{"compound": "a-Si₃N₄ slab terminated by NH₂ (4.3 nm⁻²) and NH (4.3 nm⁻²)", "system": "reaction N-H* + MoO2Cl2 → N-MoO2Cl* + HCl at a full inhibitor layer of butanoic acid (bound by nPrCOOH + NH2* → C4H7O2* + NH3; 4.3 per nm²), less one molecule per cell,, surface cell area 1.16 nm², p = 10 Pa", "method": "transition-state theory on HSE06-D3(BJ)//r2SCAN+rVV10", "remark": "not checked against measurements; its edge-sharing tetrahedra may be unusually reactive; one patch of a glass that a learned potential made; the slab has a lower form; with estimated vibrations", "log10 of the net rate per site in s⁻¹ at 250 °C, ignoring competing reactions": -4.8, "log10 of the net rate per site in s⁻¹ at 400 °C, ignoring competing reactions": -3.9, "log10 of the net rate per site in s⁻¹ at 550 °C, ignoring competing reactions": -3.3}
{"compound": "amorphous HfO2 with 6.7 OH per nm²", "system": "reaction O-H* + HfCp2Cl2 → O-Hf(C5H5)Cl2* + CpH (HfCp2Cl2 = dichlorobis(cyclopentadienyl)hafnium) at a full inhibitor layer of (dimethylamino)trimethylsilane (bound by SiMe3(NMe2) + H* → SiC3H9* + C2H7N; 2.5 per nm²), 1.19 nm² cell, gas at 10 Pa", "method": "transition-state theory on optB88-vdW//r2SCAN+rVV10", "remark": "not checked against measurements; from a constrained structure, not a true saddle; one patch of a glass that a learned potential made; other bonds change too; with estimated vibrations", "log10 of the net rate per site in s⁻¹ at 150 °C, ignoring competing reactions": -24.1, "log10 of the net rate per site in s⁻¹ at 250 °C, ignoring competing reactions": -19.9, "log10 of the net rate per site in s⁻¹ at 350 °C, ignoring competing reactions": -17.0}
{"compound": "amorphous SiO₂ with 4.1 OH/nm²", "system": "reaction O-H* + MoOCl4 → O-MoOCl3* + HCl at a full inhibitor layer of acetic acid (bound by AcOH + OH* → C2H3O2* + H2O; 3.4 per nm²), less one molecule per cell,, surface cell area 1.45 nm², p = 10 Pa", "method": "transition-state theory on r2SCAN+rVV10", "remark": "not checked against measurements; one patch of a glass that a learned potential made; the slab has a lower form; with estimated vibrations", "log10 of the net rate per site in s⁻¹ at 250 °C, ignoring competing reactions": -2.0, "log10 of the net rate per site in s⁻¹ at 400 °C, ignoring competing reactions": -1.7, "log10 of the net rate per site in s⁻¹ at 550 °C, ignoring competing reactions": -1.4}
{"compound": "clean (0001) surface of ruthenium", "system": "reaction Ta(NtBu)(NMe2)3 → Ta(NtBu)(NMe2)2* + NMe2* (Ta(NtBu)(NMe2)3 = (tert-butylimido)tris(dimethylamido)tantalum) at a full inhibitor layer of (dimethylamino)trimethylsilane (bound by SiMe3(NMe2) → SiC5H14N* + ½ H2; 1.9 per nm²), surface cell area 1.57 nm², p = 10 Pa", "method": "transition-state theory on r2SCAN+rVV10", "remark": "not checked against measurements; from a constrained structure, not a true saddle; the inhibitors move aside, over an unknown barrier; the product can fall back, so it assumes a further step that takes 1 s; with estimated vibrations", "log10 of the net rate per site in s⁻¹ at 150 °C, ignoring competing reactions": -34.0, "log10 of the net rate per site in s⁻¹ at 250 °C, ignoring competing reactions": -31.1, "log10 of the net rate per site in s⁻¹ at 350 °C, ignoring competing reactions": -29.1}
{"compound": "Si(100)-(2×1) with two H per dimer, one on each dimer atom", "system": "reaction PCl3 → PCl2* + Cl*, surface cell area 1.18 nm², p = 10 Pa", "method": "transition-state theory on ωB97M-V//r2SCAN+rVV10", "remark": "r2SCAN+rVV10 missed its lab check on sticking probabilities; with estimated vibrations", "log10 of the net rate per site in s⁻¹ at 150 °C, ignoring competing reactions": -17.3, "log10 of the net rate per site in s⁻¹ at 250 °C, ignoring competing reactions": -14.0, "log10 of the net rate per site in s⁻¹ at 350 °C, ignoring competing reactions": -11.8, "log10 of the net rate per site in s⁻¹ at 450 °C, ignoring competing reactions": -10.1}
{"compound": "amorphous Al₂O₃ with 7.2 OH/nm²", "system": "reaction O-H* + AlMe2(OiPr) → O-AlMe(OiPr)* + CH4 (AlMe2(OiPr) = isopropoxodimethylaluminium) at a full inhibitor layer of acetylacetone (enol) (bound by Hacac + OH* → C5H7O2* + H2O; 3.6 per nm²), surface cell area 1.11 nm², p = 10 Pa", "method": "transition-state theory on ωB97M-V//r2SCAN+rVV10", "remark": "not checked against measurements; one patch of a glass that a learned potential made; the slab has a lower form; with estimated vibrations", "log10 of the net rate per site in s⁻¹ at 150 °C, ignoring competing reactions": -7.4, "log10 of the net rate per site in s⁻¹ at 250 °C, ignoring competing reactions": -5.0, "log10 of the net rate per site in s⁻¹ at 350 °C, ignoring competing reactions": -4.9}
{"compound": "amorphous InGaZnO4 with 6.9 OH per nm²", "system": "reaction O-H* + HfCl4 → O-HfCl3* + HCl at a full inhibitor layer of aniline (bound by aniline + OH* → C6H6N* + H2O; 4.3 per nm²), 1.16 nm² cell, gas at 10 Pa", "method": "transition-state theory on optB88-vdW//r2SCAN+rVV10", "remark": "not checked against measurements; from a constrained structure, not a true saddle; one patch of a glass that a learned potential made; the slab has a lower form; the top may be a constrained point on the way into the layer; with estimated vibrations", "log10 of the net rate per site in s⁻¹ at 150 °C, ignoring competing reactions": -12.0, "log10 of the net rate per site in s⁻¹ at 250 °C, ignoring competing reactions": -10.1, "log10 of the net rate per site in s⁻¹ at 350 °C, ignoring competing reactions": -8.8}
{"compound": "clean (111) surface of copper", "system": "reaction HfCp(NMe2)3 → Hf(C5H5)(NMe2)2* + NMe2* (HfCp(NMe2)3 = (cyclopentadienyl)tris(dimethylamido)hafnium) at a full inhibitor layer of ethanol (bound by EtOH → C2H5O* + ½ H2; 4.7 per nm²), surface cell area 1.48 nm², p = 10 Pa", "method": "transition-state theory on rev-vdW-DF2//r2SCAN+rVV10", "remark": "not checked against measurements; a surface atom is drawn up, over an unknown barrier; an unconfirmed saddle; includes a rearrangement of the surface; the inhibitors move aside, over an unknown barrier; the product can fall back, so it assumes a further step that takes 1 s; with estimated vibrations", "log10 of the net rate per site in s⁻¹ at 150 °C, ignoring competing reactions": -23.1, "log10 of the net rate per site in s⁻¹ at 250 °C, ignoring competing reactions": -22.0, "log10 of the net rate per site in s⁻¹ at 350 °C, ignoring competing reactions": -21.2}
{"compound": "bare W(110)", "system": "reaction Si(nBu)(OH)3 → C4H11O3Si* + H* (by C-H scission; Si(nBu)(OH)3 = butyltrihydroxysilane), 1.13 nm² cell, gas at 10 Pa", "method": "transition-state theory on rev-vdW-DF2//r2SCAN+rVV10", "remark": "this method missed its lab check on sticking probabilities; assumes that the H is carried off; crowded by its periodic images; the adsorbed molecule has a nearly broken bond; with estimated vibrations", "log10 of the net rate per site in s⁻¹ at 150 °C, ignoring competing reactions": 4.0, "log10 of the net rate per site in s⁻¹ at 250 °C, ignoring competing reactions": 4.3, "log10 of the net rate per site in s⁻¹ at 350 °C, ignoring competing reactions": 4.2, "log10 of the net rate per site in s⁻¹ at 450 °C, ignoring competing reactions": 3.8}
{"compound": "bare C54-TiSi2(001)", "system": "reaction RuO4 → Ru* + O* + O* + O* + O* (in which further bonds part too), 1.57 nm² cell, gas at 10 Pa", "method": "transition-state theory on rev-vdW-DF2//r2SCAN+rVV10", "remark": "this method missed its lab check on sticking probabilities; a higher saddle may lie on the way; a lower path may exist; includes a rearrangement of the surface; other bonds change too; the adsorbed molecule has a nearly broken bond; the slab has a lower form", "log10 of the net rate per site in s⁻¹ at 150 °C, ignoring competing reactions": 4.3, "log10 of the net rate per site in s⁻¹ at 250 °C, ignoring competing reactions": 4.3, "log10 of the net rate per site in s⁻¹ at 350 °C, ignoring competing reactions": 4.2, "log10 of the net rate per site in s⁻¹ at 450 °C, ignoring competing reactions": 4.2}
{"compound": "clean (100) surface of TiN", "system": "reaction WF6 → WF6* (between the inhibitors) at a full inhibitor layer of aniline (bound by aniline → C6H6N* + ½ H2; 4.5 per nm²), less one molecule per cell,, surface cell area 1.78 nm², p = 10 Pa", "method": "transition-state theory on rev-vdW-DF2//r2SCAN+rVV10", "remark": "not checked against measurements; from a constrained structure, not a true saddle; the adsorbed precursor is ionized, so this holds only at about one per cell; the top may be a constrained point on the way into the layer; with estimated vibrations", "log10 of the net rate per site in s⁻¹ at 250 °C, ignoring competing reactions": 2.1, "log10 of the net rate per site in s⁻¹ at 400 °C, ignoring competing reactions": 0.7, "log10 of the net rate per site in s⁻¹ at 550 °C, ignoring competing reactions": -1.7}
{"compound": "amorphous RuO₂ film on Ru(0001) bearing 3.8 OH/nm² (model of the native oxide on Ru)", "system": "reaction [C2H3O2]* + Hf(NMe2)4 → NMe2* + [C2H3O2]Hf(NMe2)3* (Hf(NMe2)4 = tetrakis(dimethylamido)hafnium) at a full inhibitor layer of acetic acid (bound by AcOH + OH* → C2H3O2* + H2O; 3.8 per nm²), surface cell area 1.57 nm², p = 10 Pa", "method": "transition-state theory on optB88-vdW//r2SCAN+rVV10", "remark": "not checked against measurements; from a constrained structure, not a true saddle; its electronic state is in doubt; one patch of a glass that a learned potential made; other bonds change too; the product can fall back, so it assumes a further step that takes 1 s; with estimated vibrations", "log10 of the net rate per site in s⁻¹ at 150 °C, ignoring competing reactions": 1.0, "log10 of the net rate per site in s⁻¹ at 250 °C, ignoring competing reactions": -2.7, "log10 of the net rate per site in s⁻¹ at 350 °C, ignoring competing reactions": -5.2}